First-principles data

At the r2SCAN+rVV10 level, dicobalt hexacarbonyl tert-butylacetylene adsorbed on Ru(0001), with a full layer of H in fcc hollows (associative (non-dissociative) adsorption at 0.63 nm⁻²) shows a net QTAIM charge of the adsorbate of -0.06 e and a work function shift upon adsorption of 0.12 eV.
At the r2SCAN+rVV10 level, HfCp(NMe2)3 adsorbed on bare α-quartz SiO2(0001), closed by siloxane bridges (associative (non-dissociative) adsorption at 0.70 nm⁻²) shows a net QTAIM charge of the adsorbate of 0.02 e and an adsorption-induced change in vacuum level, ΔE_vac of -0.01 eV.
At the r2SCAN+rVV10 level, Hf(OMe)4 adsorbed on bare Mo(110) (coverage 0.89 per nm², intact) shows a net QTAIM charge of the adsorbate of -0.49 e and a work function shift upon adsorption of -1.15 eV.
According to r2SCAN+rVV10, C2H6 adsorbed on bare anatase TiO2(101) (coverage 0.86 per nm², intact) has a net QTAIM charge of the adsorbate of 0.01 e and an adsorption-induced change in vacuum level, ΔE_vac of -0.21 eV.
At the r2SCAN+rVV10 level, HNMe2 adsorbed on hydroxylated bixbyite Y2O3(111), with 3.1 bridging OH per nm² (associative (non-dissociative) adsorption at 0.52 nm⁻²) shows a net QTAIM charge of the adsorbate of -0.02 e and an adsorption-induced change in vacuum level, ΔE_vac of -0.13 eV.
According to rev-vdW-DF2, Al(acac)Cl adsorbed on Al/Rh-terminated RhAl(110) (acac: acetylacetonate) has a net atoms-in-molecules (AIM) charge of the adsorbate of -0.57 e, a work function shift on adsorption at 1 adsorbate per 1.01 nm² of -0.16 eV and a largest harmonic frequency of the adsorbed species of 3036 1/cm.
According to rev-vdW-DF2, atomic H adsorbed on N-terminated ε-TaN(10-11) has a net atoms-in-molecules (AIM) charge of the adsorbate of -0.52 e, a work function shift on adsorption at 1 adsorbate per 1.12 nm² of -0.01 eV and a largest harmonic frequency of the adsorbed species of 1359 1/cm.
According to rev-vdW-DF2, surface-bound Ru(CH3CH(CH2)CH3)Cl3 on RuAl(100) with aluminum termination has a net atoms-in-molecules (AIM) charge of the adsorbate of -2.43 e, a work function shift on adsorption at 1 adsorbate per 1.07 nm² of 0.45 eV and a largest harmonic frequency of the adsorbed species of 3044 1/cm.
According to rev-vdW-DF2, PF3 adsorbed on (111)-oriented NiSi with Ni/Si termination after predeposition of 13.0 Si atoms/nm² (surface cell area 1.54 nm²) (remark: the search may have missed a lower arrangement of the layer) has a net atoms-in-molecules (AIM) charge of the adsorbate of -0.29 e, an adsorbate-induced work function change of 0.29 eV and a largest harmonic frequency of the adsorbed species of 784 1/cm.
At the rev-vdW-DF2 level, Cp adsorbed on Si-terminated PtSi(011) (axes b < a < c) shows a net atoms-in-molecules (AIM) charge of the adsorbate of -1.09 e, a work function shift on adsorption at 1 adsorbate per 1.58 nm² of -0.40 eV and a largest harmonic frequency of the adsorbed species of 3115 1/cm.
At the rev-vdW-DF2 level, CH3CH(CH3)NH on the mixed aluminum/nickel-terminated NiAl (110) surface shows a net atoms-in-molecules (AIM) charge of the adsorbate of -0.67 e, a work function shift on adsorption at 1 adsorbate per 0.94 nm² of -0.65 eV and a largest harmonic frequency of the adsorbed species of 3305 1/cm.
At the rev-vdW-DF2 level, SiBrCl2* on Si-terminated TiSi(210) (cell axes b < c < a) shows a net atoms-in-molecules (AIM) charge of the adsorbate of -0.76 e, a work function shift on adsorption at 1 adsorbate per 0.97 nm² of 0.50 eV and a largest harmonic frequency of the adsorbed species of 487 1/cm.
According to r2SCAN+rVV10, butanal adsorbed on bare W(110) (associative (non-dissociative) adsorption at 0.88 nm⁻²) has a net QTAIM charge of the adsorbate of -1.06 e and a work function shift upon adsorption of -0.73 eV.
At the r2SCAN+rVV10 level, the TMA precursor adsorbed on bare Re(0001) (associative (non-dissociative) adsorption at 0.95 nm⁻²) (remark: some Bader basins are ill defined) shows a net QTAIM charge of the adsorbate of 0.27 e.
At the r2SCAN+rVV10 level, HfCp2Cl2 adsorbed on bare α-MoO3(010) (coverage 0.77 per nm², intact) (remark: the gap nearly closes, so it's sensitive to the cell and method) shows a net QTAIM charge of the adsorbate of 0.09 e and an adsorption-induced change in vacuum level, ΔE_vac of -0.35 eV.
At the r2SCAN+rVV10 level, P(OMe)3 adsorbed on bare Cu(111) (associative (non-dissociative) adsorption at 1.14 nm⁻²) shows a net QTAIM charge of the adsorbate of 0.09 e and a work function shift upon adsorption of -1.52 eV.
According to rev-vdW-DF2, SiICH2CHCH2 on the mixed cobalt/silicon-terminated CoSi2 (110) surface (remark: the surface itself rearranges) has a net atoms-in-molecules (AIM) charge of the adsorbate of -1.01 e, a work function shift on adsorption at 1 adsorbate per 1.21 nm² of -0.21 eV and a largest harmonic frequency of the adsorbed species of 2975 1/cm.
At the r2SCAN+rVV10 level, NO on bare C54-phase TiSi2(001) (associative (non-dissociative) adsorption at 0.64 nm⁻²) (remark: the thin slab distorts; the surface is metastable, as it has a lower form; at best metastable, as a reacted form is lower in r2SCAN+rVV10) shows a net QTAIM charge of the adsorbate of -1.95 e, a work function shift upon adsorption of 0.25 eV and an adsorbate magnetic moment, Hirshfeld spin analysis, magnitude of 0.00 Bohr magnetons.
According to r2SCAN+rVV10, SiMe4 adsorbed on bare Ni(111) (associative (non-dissociative) adsorption at 1.20 nm⁻²) has a net QTAIM charge of the adsorbate of -0.03 e, a work function shift upon adsorption of -0.54 eV and an adsorbate magnetic moment, Hirshfeld spin analysis, magnitude of 0.00 Bohr magnetons.
According to r2SCAN+rVV10, Zr(NEtMe)4 adsorbed on a free monolayer of MoS2 (associative (non-dissociative) adsorption at 0.72 nm⁻²) has a net QTAIM charge of the adsorbate of 0.06 e and an adsorption-induced change in vacuum level, ΔE_vac of -0.28 eV.
According to rev-vdW-DF2, SiH2N(CH3)2/δ-Ni2Si(100) (Ni-terminated, axes b < a < c) has a net atoms-in-molecules (AIM) charge of the adsorbate of 0.27 e, a work function shift on adsorption at 1 adsorbate per 1.05 nm² of -0.56 eV and a largest harmonic frequency of the adsorbed species of 3008 1/cm.
According to r2SCAN+rVV10, AsH3 on the fully Si–OH terminated 4H-SiC(0001) surface (associative (non-dissociative) adsorption at 1.02 nm⁻²) (remark: an idealized termination) has a net QTAIM charge of the adsorbate of 0.02 e and an adsorption-induced change in vacuum level, ΔE_vac of -0.02 eV.
At the rev-vdW-DF2 level, H2O* on Si-terminated tetragonal MoSi2(112) with O* preadsorbed at 14.5 nm⁻² (surface cell area 1.24 nm²) (remark: the surface itself rearranges; the layer has a lower arrangement that the search missed; may include a further rebuilding of the surface) shows a net atoms-in-molecules (AIM) charge of the adsorbate of -0.04 e, an adsorbate-induced work function change of -0.20 eV and a largest harmonic frequency of the adsorbed species of 3220 1/cm.
According to rev-vdW-DF2, Al(Me-amd)Cl adsorbed on Al/Ir-terminated IrAl(110) (Me-amd: N,N'-dimethylacetamidinate) has a net atoms-in-molecules (AIM) charge of the adsorbate of 0.53 e, a work function shift on adsorption at 1 adsorbate per 1.02 nm² of -0.95 eV and a largest harmonic frequency of the adsorbed species of 3058 1/cm.